- α-cristobalite SiO2(101) with 4.9 single silanols per nm², Si atom (in C4H12NSi; bonded to N and 2 C, and to O of the surface) of the adsorbed product of the step O-H* + SiMe2(NMe2)2 → O-SiMe2(NMe2)* + HNMe2, coverage 0.61 per nm²: PBEsol ΔSCF on r²SCAN+rVV10 geometries (remark: not checked against measurements; the product may have lower forms) XPS chemical shift of Si 2p3/2 relative to silicon bonded to 2 N and 2 C in gaseous BDMADMS 1.04 eV